compound & space group & case & functional & remark & result \\
\hline
Ir$_3$Si (101) & I4/mcm & thickness t = 10.9 Å & rVV10 & - & average DOS within approximately ±0.2 eV of the Fermi level 0.798 states/eV per atom \\
Ti$_2$RuZn & P4/mmm & neutral vacancy on the zinc sublattice (V$_{\mathrm{Zn}}$), 32-atom host supercell & DFT-r2SCAN & - & average outward displacement of the defect's nearest neighbors -0.100 Å; greatest distance moved by any host atom 0.100 Å \\
L10 CoPt & P4/mmm & indium incorporated on the platinum sublattice (In$_{\mathrm{Pt}}$), 6.25% In doping & PBEsol+DMFT & - & long-time d-shell moment in the paramagnet (maximum over sites) 1.429 Bohr magnetons; max. d-shell μ$_{inst}$ 1.855 Bohr magnetons \\
ZrPtPd2 & Cmcm & - & DFT-r2SCAN & - & cell length a 5.641 Å; lattice parameter b 9.841 Å; c-axis lattice parameter 4.655 Å; density ρ 12.83 g/cm³; mean distance to the closest neighbouring atom 2.798 Å; closest atom–atom distance 2.789 Å \\
BaAgBiSe3 & P21/m & Sn substituting for Bi, 1 in 4 & DFT-r2SCAN & - & net μ$_{spin}$ per cell 0.993 Bohr magnetons; max. atomic spin moment m$_s$ 0.191 Bohr magnetons \\
W3MoCr2 & P4/mmm & (101) surface, 8.7 Å film & DFT-PBEsol & - & surface formation energy 3.77 J/m^2 \\
RuCoNi$_2$ (10$\bar{1}$0) & R$\bar{3}$m & thickness t = 5.1 Å & DFT-PBEsol & - & average DOS within approximately ±0.2 eV of the Fermi level 1.650 states/eV per atom; electron spin polarization in an energy window around E$_F$ -34.01 %; max. atomic spin moment m$_s$ 1.893 Bohr magnetons \\
SnBi$_3$AsS$_7$ & Cm & - & PET-MAD-S 1.6 (machine-learned potential) & doubtful: the cell and its end members may not have kept one structure & alloy formation enthalpy from the Cm parent compounds SnBi$_4$S$_7$ and SnAs$_4$S$_7$ 12.39 meV per atom \\
NaLi4NBr2 & R-3m & (11-20) surface, 3.8 Å film & DFT-PBEsol & - & conduction band minimum below the vacuum level 2.08 eV \\
MgLaCu$_2$ (10$\bar{1}$0) & P6$_3$/mmc & thickness t = 7.9 Å & r2SCAN+SOC & doubtful & average DOS within approximately ±0.2 eV of the Fermi level 0.704 states/eV per atom \\
RbScO$_2$ & - & film with its surfaces parallel to the (110) planes, ≈10-Å-thick layer with the outermost Rb substituted by K, indices in the ordered crystal's lattice basis & DFT (LDA) & - & ionisation energy 4.73 eV \\
BaSrGa$_4$O$_8$ & P$\bar{3}$1m & neutral vacancy on the gallium sublattice (V$_{\mathrm{Ga}}$), 42-atom host supercell & r2SCAN+rVV10 & - & net μ$_{spin}$ per cell 3 Bohr magnetons; max. atomic spin moment m$_s$ 0.587 Bohr magnetons \\
Ta$_4$MoCr & P4/mmm & - & DFT-r2SCAN & - & cell length a 3.183 Å; c-axis lattice parameter 9.756 Å \\
Y$_8$Si$_5$As & I$\bar{4}$ & neutral arsenic-on-silicon antisite (As$_{\mathrm{Si}}$) (site 1 of 2), 28-atom host supercell & OFR2 & - & average DOS within approximately ±0.4 eV of the Fermi level 0.653 states/eV per atom \\
Hf3TaN4 & Pmm2 & Ti substituting for Hf (site 2 of 3), 1 in 12 & DFT-r2SCAN & - & average DOS within approximately ±0.4 eV of the Fermi level 0.322 states/eV per atom \\
CaAu$_2$GaGe (100) & P4/nmm & thickness t = 4.3 Å & WC & - & electron work function 3.81 eV \\